isolated neutral Ta–Os atom pair, lowest-lying state found, taken as positive with the positive pole at Os by scalar-relativistic r2SCAN -> permanent dipole moment (PDM) at R = 1 Å -1.63 D, permanent dipole moment (PDM) at R = 1.1 Å -1.73 D, permanent dipole moment (PDM) at R = 1.2 Å -1.38 D, permanent dipole moment (PDM) at R = 1.3 Å -1.21 D, permanent dipole moment (PDM) at R = 1.4 Å -1.02 D, permanent dipole moment (PDM) at R = 1.5 Å -0.94 D
gaseous W(N(SiH3)2)F5 by ωB97X-D3(BJ) -> electric dipole moment 4.18 D
gaseous Ga(C2H5)2(HCOO) by ωB97X-D3(BJ) -> electric dipole moment 0.35 D
gaseous Co(C13H15)2 (C13H15 has SMILES CC(C)(C)[c-]1ccc2ccccc21), from the crystal with space group P21/c, 2 formula units per primitive cell by rev-vdW-DF2 -> electric dipole moment 0.06 D, mean Co-C bond length 2.109 Å